Computed values

crystal  system  method  remark  result
O vacancy with added H near the amorphous Al2O3/amorphous In3GaZn2O8 interface  within non-crystalline Al2O3, 0.4 Å from interface no. 1  r²SCAN  one site in one model; one charge is only metastable; the passivant doesn't stay bonded at the defect; includes a wider rearrangement of the stack; its depth differs with its charge; the same calculation in HSE06 missed its lab check  (+3/+1) charge transition level above the VBM of amorphous In3GaZn2O8 2.25 eV
interstitial H near the interface of amorphous HfO2 on amorphous In3GaZn2O8  6.3 Å into the amorphous In3GaZn2O8 from interface 1, bonded to 1 O at charge +1, bonded to 2 In at charge -1  HSE06  one site in one model; a metastable level; its depth differs with its charge; this method missed its lab check  (0/-1) charge transition level above the VBM of amorphous In3GaZn2O8 1.24 eV; conduction band minimum of amorphous In3GaZn2O8 minus the (0/-1) charge transition level 1.02 eV; (0/-1) charge transition level above the VBM of amorphous HfO2 1.41 eV; conduction band minimum of amorphous HfO2 minus the (0/-1) charge transition level 4.15 eV